Calculated properties

1. AgZrTa [Cmme]: r2SCAN softest optical mode frequency at q = 0 (negative if unstable) 25.10 cm⁻¹
2. SrPt2Ag3 [P6/mmm]: HSE06 softest optical mode frequency at q = 0 (negative if unstable) 52.00 cm⁻¹
3. Nb3N [P-6m2]: PBEsol enthalpy of formation -0.46 eV/atom
4. CdZn7Te8 [P3m1]: r2SCAN computed band gap 1.50 eV
5. AsSCl [P21/m]: r²SCAN+D3(BJ) lattice parameter along the a axis 5.978 Å, b-axis length 3.641 Å, unit cell dimension c 6.452 Å, ρ 3.369 g/cm^3, ⟨dNN⟩ 2.414 Å, average distance between S and its 3 nearest neighbours 2.435 Å
6. Ag3Cd2BiO6 [C2/m], (010) plane strained biaxially by -2%: AM05 DOS within ~0.4 eV of EF 0.225 states/eV per atom
7. Sn5S2Se2Te [R3m]: LDA enthalpy of formation -0.38 eV/atom
8. Rb2InAlS4 [P2/m]: r2SCAN (remark: without LO-TO splitting) highest phonon wavenumber at q = 0 (without LO–TO splitting) 344 cm⁻¹